Calculated properties

With DD-PBE0 on HSE06 geometries, we obtain for interstitial vanadium in Si (charge +2, spin 3/2, about Td symmetry, nucleus: Si with 4 Si at 2.35 to 2.36 Å, 5.96 Å from the atom with the most spin, mean of 12 alike) (remark: the isotropic part lacks core polarization) a ²⁹Si isotropic hyperfine coupling constant of -1.26 MHz and an axial component b of the ²⁹Si hyperfine tensor (A∥ = a + 2b) of -0.20 MHz.

With PBEsol on HSE06 geometries, we obtain for substitutional vanadium on the Si site in α-quartz SiO$_2$ (P3$_2$21, no. 154) (charge -1, spin 1, about C2 symmetry, nucleus: Si with 4 O at 1.58 to 1.63 Å, 3.16 Å from the atom with the most spin, mean of 2 alike, the higher in isotropic coupling's size of 2 such) (remark: the isotropic part lacks core polarization) a ²⁹Si isotropic hyperfine coupling constant of -9.26 MHz and an axial component b of the ²⁹Si hyperfine tensor (A∥ = a + 2b) of -0.78 MHz.

With DD-PBE0 on HSE06 geometries, we obtain for the point defect Si$_\text{i}$ in beta-SiC (3C polytype, charge +1, spin 1/2, about Cs symmetry, nucleus: Si with 4 C at 1.85 to 1.97 Å and 1 Si at 2.48 Å, 2.48 Å from the atom with the most spin, mean of 2 alike) (remark: this charge is never the stable one; the state is in doubt; the isotropic part lacks core polarization) a ²⁹Si isotropic hyperfine coupling constant of -28.7 MHz and an axial component b of the ²⁹Si hyperfine tensor (A∥ = a + 2b) of 0.30 MHz.

With DD-PBE0 on HSE06 geometries, we obtain for O$_\text{N}$–Vac$_\text{N}$ in β-Si$_3$N$_4$ (P6$_3$/m, no. 176) (charge -1, spin 1/2, on the N site with 3 Si at a mean 1.73 Å and the N site with 3 Si at a mean 1.74 Å, about Cs symmetry, nucleus: Si with 2 N at 1.90 to 1.91 Å and 2 Si at 2.33 Å, with the most spin) (remark: the isotropic part lacks core polarization) a ²⁹Si isotropic hyperfine coupling constant of -251 MHz and an axial component b of the ²⁹Si hyperfine tensor (A∥ = a + 2b) of -70.2 MHz.